Calculated properties

crystal, system, theory, remark, net spin on all the As atoms [electrons], net spin on all the Ga atoms [electrons]
zinc-blende GaAs, "arsenic-gallium pair (As(Ga)–Ga(As)), charge -1, spin 1/2, about C3v symmetry", PBEsol on HSE06 geometries, this charge is never the stable one, 0.69, 0.31